Q: What does HSE06 on r2SCAN geometries give for BN in the cubic F-43m structure with 6.25% of the N atoms replaced by Ge (5.3×10²¹ cm⁻³) (periodic impurity array (q = 0), undoped r2SCAN latt. params., site sym. -43m, w/o SOC) (remark: not checked against measurements; another form is close in energy, and other methods may prefer it; its carriers are neither clearly free nor bound)?
A: The shift of the conduction band edge on doping (aligned at the host's cores) is 0.080 eV, the spectral weight kept by the conduction band edge is 93 % and the share of the conduction band edge on Ge is 8.1 %.

Task: estimate the r2SCAN result for V-doped Si (Fd-3m, 7.7×10²⁰ cm⁻³, 1.56 at.% substitutional V) (periodically doped with neutral impurities, r2SCAN cell parameters from before doping, excluding SOC) (remark: not checked against measurements; its carriers are neither clearly free nor bound).
Answer: shift of the conduction band edge on doping (aligned at the host's cores) 0.069 eV, spectral weight kept by the conduction band edge 82 %, share of the conduction band edge on V 9.6 % and spin splitting of the conduction band edge (minority minus majority) -0.032 eV